Q: What does harmonic transition-state theory on RPBE//rev-vdW-DF2 give for Si2H6* → SiH3SiH2* + H* on the Ni-terminated (100) surface of δ-Ni2Si (b < a < c setting) with 2.9 PF3/nm² preadsorbed (cell cross-section 1.05 nm^2) (remark: the layer rearranges into a higher form than its reference, and a lower one may exist; it may split as it lands)?
A: The log10 of the forward rate constant in s⁻¹ at 200 °C is 13.0, the log10 of the forward rate constant in s⁻¹ at 300 °C is 13.0 and the log10 of the forward rate constant in s⁻¹ at 400 °C is 13.0.

Q: What does r2SCAN+rVV10 give for Zn_2 on hydroxylated monoclinic HfO2(-111), terminal OH density 2.3 nm⁻², bridging OH density 2.3 nm⁻² (energetically preferred 3D or upright adsorption geometry) (remark: the heaped form may be barely stable, or a saddle)?
A: The minimum intra-cluster Zn-Zn bond length is 2.74 Å, the closest contact with a surface O atom is 2.93 Å, the net Bader charge of the cluster is 0.12 e, the total Hirshfeld spin moment of the cluster is 0.0 Bohr magnetons and the energy to detach the cluster from the support with its shape held frozen (positive if bound) is 0.49 eV.

Q: What does HSE06 on r2SCAN geometries give for W migration by the vacancy mechanism in MoP (space group P-6m2) (on Mo's site, paired with a vacancy of Mo) (remark: not checked against measurements; a structure wasn't relaxed in its final electronic state; a hybrid on so coarse a k-mesh is unreliable in a metal; activation energies built on it missed their lab check)?
A: The migration barrier within the (001) plane is 4.55 eV and the E_saddle,max (solute hops) − E_min (solute–vacancy pair) is 4.55 eV.

Q: What does r²SCAN give for boron phosphide (space group F-43m, No. 216) (tensile axis ∥ [100], all other σij = 0)?
A: The [010] lateral strain at a longitudinal tensile strain of 1% is -0.2 %, the [010] lateral strain at a longitudinal tensile strain of 2.5% is -0.4 %, the [010] lateral strain at a longitudinal tensile strain of 5% is -0.7 %, the [010] lateral strain at a longitudinal tensile strain of 7.5% is -0.9 %, the [010] lateral strain at a longitudinal tensile strain of 10% is -1.1 % and the [010] lateral strain at a longitudinal tensile strain of 12.5% is -1.2 %.

Task: estimate the r2SCAN+rVV10 result for α-quartz SiO2(10-10) with 7.6 vicinal silanols per nm², after adsorbing 0.8 HCl per nm² (1.31 nm^2 surface supercell).
Answer: valence band edge of the top half of the slab, referenced to the vacuum level -8.46 eV and local LUMO energy in the slab's upper half (vacuum level as zero) -1.69 eV

Task: estimate the HSE06 on r2SCAN geometries result for an O atom (bonded to 4 Zn; 3.62 Å from the defect) at an O vacancy holding two H (charge 0; as two H on metals; the missing O was bonded to 4 Zn; nearest metals Zn at 1.9 Å, Zn at 1.9 Å, Zn at 2.3 Å, Zn at 2.4 Å and Zn at 3.1 Å) in amorphous In-Zn-O with In:Zn = 1:5 (remark: such values missed their lab check; a learned potential made the glass; the sign means little, as η is near 1).
Answer: C_Q(¹⁷O) 1.42 MHz

Q: What does PBEsol ΔSCF on r2SCAN+rVV10 geometries give for a Mo atom (bonded to 2 O and 2 Cl, and to O of the surface) of intact adsorbed MoO2Cl2 on adsorbate-free wurtzite-type ZnO(10-10) (θ = 0.75 nm⁻²) (remark: its lab check passed, but had no case like this; partly dissociated, with a bond stretched by over 18%; its calibration, in a metal, may not carry over; at best metastable, as a reacted form is lower; less sure, as electrons probably drifted into a level that the hole pulls down; functionals disagree widely; less sure for a transition metal in a compound)?
A: The Mo 3d5/2 core-level binding energy (CLBE, from the surface's pre-adsorption vacuum level, aligned to one measured peak) is 237.03 eV.

Q: What does LAK on r2SCAN geometries give for a Ga atom (bonded to 4 O; 3.59 Å from the defect) at an O vacancy with one H 2.5 Å away (charge -1; as H on metal; the missing O was bonded to 3 Ga; the metals nearest to the vacant site are Ga at 1.1 Å, Ga at 1.6 Å, Ga at 2.5 Å, Ga at 3.1 Å and Ga at 3.4 Å) in glassy Ga2O3 (remark: such values missed their lab check; a learned potential made the glass; metals trap two of the electrons)?
A: The ⁷¹Ga quadrupole coupling C_Q (eQV_zz/h) is 16.4 MHz.

Task: estimate the optB86b-vdW result for Al2Te3 bilayer (α-In2Se3 type) with the upper layer fourfold side down on the lower layer fourfold side up, sliding from AcBbA BcCaB to AcBbA CaAbC (registry given bottom first, anions in caps) (remark: the same calculation in r2SCAN+rVV10 missed its lab check; sensitive to the choice of valence shells).
Answer: shear DW width (FK model) 4.05 nm

Task: estimate the RPBE on rescaled r2SCAN geometries result for a freestanding NW (wire axis ∥ [0001], D = 0.43 nm) of tungsten carbide (space group P-6m2, No. 187) (4 atoms per unit cell, composition W2C2) (remark: this method missed its lab check on elements' work functions; partly reconstructed from the ideal cut).
Answer: WF 4.67 eV

Task: estimate the ωB97M-V//ωB97X-D3(BJ) result for the gas-phase dissociation La(OH)(OEt)2 → La(OEt)2 + OH (remark: not checked against measurements).
Answer: dissociation energy at 0 K 5.22 eV

Q: What does ωB97M-V/C-PCM//B3LYP-D4 give for the solution-phase Si-Si bond oxidation of SiH2(SiH3)-SiH3 (Si cluster model, oxidizer: H2O2, solvent: water) (alternative path (not the lowest found) via multi-step oxidation, 2 extra explicit waters, 1 M etchant) (remark: this method missed its lab check; a structure keeps a stray imaginary mode)?
A: The Δ‡G at 25 °C (greatest increase from the reactants or any preceding local minimum) is 129.2 kJ/mol.